Simulation summary

[r2SCAN+rVV10] chlorinated α-Al2O3(0001), with 5.1 terminal Cl and 5.1 bridging OH per nm², C atom (in C9H21O3Ti; bonded to H, O and 2 C; one of 3 alike) of the adsorbed product of the step O-H* + Ti(OiPr)4 → O-Ti(OiPr)3* + iPrOH, surface concentration Γ = 0.73 nm⁻² (remark: the product may have lower forms): carbon–hydrogen bond length = 1.09 angstrom, carbon–oxygen bond length = 1.47 angstrom, length of the C–C bond = 1.51 angstrom, perpendicular height above the outermost heavy atom of the adsorbate-free substrate = 0.8 angstrom
[DD-PBE0 on HSE06 geometries] cubic BN, Mg_B–V_B complex, defect charge -1, electron spin 1/2, point symmetry ~C1 (remark: the ground state is unsure): total spin-up minus spin-down population of the B atoms = -0.01 electrons, total spin-up minus spin-down population of the Mg atoms = 0.00 electrons, total spin-up minus spin-down population of the N atoms = 1.01 electrons
[rev-vdW-DF2//r2SCAN+rVV10] Au(111) slab, initially bare, with F surface coverage of 3.4 atoms per square nanometre, 0.87 nm² surface cell (remark: r2SCAN+rVV10 missed its lab check on level shifts): vacuum level relative to the Fermi level = 6.33 eV, work function shift with respect to the unmodified surface = 0.89 eV
[r2SCAN+rVV10//rev-vdW-DF2] Rh(acac)(CO)2 adsorbate on rhodium (211) with an H precoverage of 11.2 per nm², 1.78 nm² cell, acac: acetylacetonate (remark: the same calculation in rev-vdW-DF2 missed its lab check on clean surfaces; an adsorbed state may be short-lived; the slab's lower magnetic state isn't used): change in adsorption energy relative to the clean surface (positive = weaker binding) = 1.02 eV
[r2SCAN+rVV10] Si0.5Ge0.5(100)-(2×1), with one H on each dimer atom, etch step (*Ge)(*Si)(*SiH)GeF + HF(g) + H2O(g) → (*Ge)(*Si)GeF2 + *SiH2 + H2O(g) (HF breaking the Ge-Si dimer bond, with H2O as the proton's relay), at the Ge that starts bonded to F at 1.77, Si at 2.40, Si at 2.46 and Ge at 2.44 Å, whose 2.46 Å bond breaks, 1.22 nm² cell (remark: one random arrangement of the alloy): lower bound for the imaginary wavenumber at the transition state = 234 cm-1
[transition-state theory on ωB97M-V//PBE0-D3(BJ)] gas-phase reaction InMe2(NiPr2) → InHMe2 + iPrN=CMe2 (remark: not checked against measurements): common logarithm of the unimolecular rate coefficient in the high-pressure limit (s⁻¹), 200 °C = -0.5, common logarithm of the unimolecular rate coefficient in the high-pressure limit (s⁻¹), 300 °C = 2.0
[RPBE] tungsten silicide (W5Si3) (I4/mcm), W5Si3-type phase, stretched in the [001] direction under uniaxial stress conditions (remark: the same calculation in r2SCAN missed its lab check; in r2SCAN an instability sets in before the peak): ideal tensile strength (ITS, first local maximum in true stress) = 29.7 GPa
[r2SCAN on r2SCAN+rVV10 geometries] amorphous InGaZnO4 with 6.9 OH per nm², Si atom (in Cl2Si; bonded to 2 Cl, and to 2 O of the surface) of the adsorbed product of the step O-H* + O-SiCl3* → (O)2SiCl2* + HCl (earlier: SiCl4 binds at O-H and loses Cl as HCl), coverage 0.86 per nm² (remark: one small patch, and a learned potential made the glass; the surface is metastable, as it has a lower form; the product may have lower forms): Bader effective charge of silicon in the ground state = 3.06 e, final-state Bader charge of Si, including the core-hole charge = 2.91 e, Bader electrons gained by the adsorbate upon core-hole creation (overestimates the charge transfer) = 0.48